Calculated properties

Formula & Symmetry & System & Method & Remark & Result \\
\hline
PdCu$_6$ (10-17) surface & #166 & - & the study of adsorption in HSE06 (starting from r²SCAN's structures) & - & HSE06 adsorption energy of H -0.323 eV; CO adsorption energy (HSE06) -1.20 eV; difference in adsorption energy (H minus CO) at the HSE06 level 0.87 eV \\
CsTeSe3 & P21/c & (10-2) surface & the study of adsorption in HSE06 (starting from r²SCAN+rVV10's structures) & at this coverage & HSE06 adsorption energy of H 0.64 eV \\